First-principles data

r2SCAN predicts that RbTiCuAs2 in I-4m2, No. 119 has a formation energy of -0.76 eV per atom.
r2SCAN gives Mn2Ir2Al in R-3m, No. 166 a ρ_calc of 12.50 g/cm³, an E_compound − E_competing phases of 48 meV per atom, an E_coh per atom of 5.48 eV per atom and a DOS at EF of 0.50 per eV per atom.
r2SCAN predicts that BaAgAl2Sn in P4/nmm has a ρ_calc of 5.47 g/cm³, an E_compound − E_competing phases of 41 meV per atom, an E_coh per atom of 3.41 eV per atom and a DOS at EF of 0.38 per eV per atom.
r2SCAN gives V4Os2BeSi in Pm, No. 6 a theoretical bandgap of 0.00 eV.
r2SCAN gives ScMgCuP2 in P3m1, No. 156 a formation energy of -0.96 eV per atom.
r²SCAN+rVV10 gives GaTeCl in P3m1 a formation energy of -0.84 eV per atom.
r2SCAN predicts that CrVO4 in I41md has a formation energy of -2.45 eV per atom.
r2SCAN predicts that Zr2V3Ga in P6_3/mmc, No. 194 has a ρ_calc of 6.53 g/cm³, an E_compound − E_competing phases of 58 meV per atom, an E_coh per atom of 4.91 eV per atom and a DOS at EF of 1.03 per eV per atom.